Simulation summary

1. Cu (No. 225), one fluorine atom captured by a single vacancy: DFT-r2SCAN (remark: not checked against measurements; it has a very soft mode at the vacancy, so its vibrations are rough) log₁₀ cv for 50% F trapping at 100 °C (cv in vacancies per host atom) -30.3, log₁₀ cv for 50% F trapping at 400 °C (cv in vacancies per host atom) -17.7, log₁₀ cv for 50% F trapping at 800 °C (cv in vacancies per host atom) -11.9
2. TiSi (No. 62), fluorine trapped by the titanium vacancy: DFT-r2SCAN (remark: not checked against measurements) log₁₀ cv for 50% F trapping at 100 °C (cv in vacancies per host atom) -20.2, log₁₀ cv for 50% F trapping at 400 °C (cv in vacancies per host atom) -11.5, log₁₀ cv for 50% F trapping at 800 °C (cv in vacancies per host atom) -7.5
3. CoAl (No. 221), fluorine trapped by the cobalt vacancy: r²SCAN+rVV10 on rescaled r²SCAN geometries (remark: not checked against measurements; run without spin, though r2SCAN would give the crystal moments) log₁₀ cv for 50% F trapping at 100 °C (cv in vacancies per host atom) -39.7, log₁₀ cv for 50% F trapping at 400 °C (cv in vacancies per host atom) -22.4, log₁₀ cv for 50% F trapping at 800 °C (cv in vacancies per host atom) -14.5
4. Mo₃Al (No. 223), fluorine trapped by the molybdenum vacancy: r²SCAN+rVV10 on rescaled r²SCAN geometries (remark: not checked against measurements) log₁₀ cv for 50% F trapping at 100 °C (cv in vacancies per host atom) -44.3, log₁₀ cv for 50% F trapping at 400 °C (cv in vacancies per host atom) -24.9, log₁₀ cv for 50% F trapping at 800 °C (cv in vacancies per host atom) -15.9
5. Ti₂N (No. 136), fluorine trapped by the titanium vacancy: DFT-r2SCAN (remark: not checked against measurements) log₁₀ cv for 50% F trapping at 100 °C (cv in vacancies per host atom) -18.0, log₁₀ cv for 50% F trapping at 400 °C (cv in vacancies per host atom) -10.2, log₁₀ cv for 50% F trapping at 800 °C (cv in vacancies per host atom) -6.5
6. Ni₃Al (No. 221), fluorine trapped by the aluminum vacancy: DFT-r2SCAN (remark: not checked against measurements; run without spin, though r2SCAN would give the crystal moments) log₁₀ cv for 50% F trapping at 100 °C (cv in vacancies per host atom) -35.4, log₁₀ cv for 50% F trapping at 400 °C (cv in vacancies per host atom) -20.7, log₁₀ cv for 50% F trapping at 800 °C (cv in vacancies per host atom) -13.9
7. Pd2Si (P-62m), F trapped at a vacancy of Pd, the lowest of the inequivalent Pd sites: r²SCAN+rVV10 on rescaled r²SCAN geometries (remark: not checked against measurements) log₁₀ cv for 50% F trapping at 100 °C (cv in vacancies per host atom) -14.0, log₁₀ cv for 50% F trapping at 400 °C (cv in vacancies per host atom) -8.2, log₁₀ cv for 50% F trapping at 800 °C (cv in vacancies per host atom) -5.5
8. W (No. 229), one fluorine atom captured by a single vacancy: PBEsol on rescaled r²SCAN geometries (remark: not checked against measurements) log₁₀ cv for 50% F trapping at 100 °C (cv in vacancies per host atom) -57.3, log₁₀ cv for 50% F trapping at 400 °C (cv in vacancies per host atom) -32.3, log₁₀ cv for 50% F trapping at 800 °C (cv in vacancies per host atom) -20.7
9. TaN (No. 189), fluorine trapped by the tantalum vacancy, most stable of the nonequivalent Ta vacancy sites: RPBE on rescaled r²SCAN geometries (remark: not checked against measurements) log₁₀ cv for 50% F trapping at 100 °C (cv in vacancies per host atom) -25.9, log₁₀ cv for 50% F trapping at 400 °C (cv in vacancies per host atom) -14.7, log₁₀ cv for 50% F trapping at 800 °C (cv in vacancies per host atom) -9.6
10. RuSi (No. 221), fluorine trapped by the ruthenium vacancy: PBEsol on rescaled r²SCAN geometries (remark: not checked against measurements) log₁₀ cv for 50% F trapping at 100 °C (cv in vacancies per host atom) -43.3, log₁₀ cv for 50% F trapping at 400 °C (cv in vacancies per host atom) -24.7, log₁₀ cv for 50% F trapping at 800 °C (cv in vacancies per host atom) -16.0
11. Ru (No. 194), one fluorine atom captured by a single vacancy: PBEsol on rescaled r²SCAN geometries (remark: not checked against measurements) log₁₀ cv for 50% F trapping at 100 °C (cv in vacancies per host atom) -62.3, log₁₀ cv for 50% F trapping at 400 °C (cv in vacancies per host atom) -34.9, log₁₀ cv for 50% F trapping at 800 °C (cv in vacancies per host atom) -22.2
12. NiSi (Pnma), F trapped at a vacancy of Si: PBEsol on rescaled r²SCAN geometries (remark: not checked against measurements) log₁₀ cv for 50% F trapping at 100 °C (cv in vacancies per host atom) -33.4, log₁₀ cv for 50% F trapping at 400 °C (cv in vacancies per host atom) -18.6, log₁₀ cv for 50% F trapping at 800 °C (cv in vacancies per host atom) -11.8